According to r2SCAN+D4, Au1 Lu1 S3 Sr1 in Cmcm, #63 has a calculated Eg of 2.1 eV.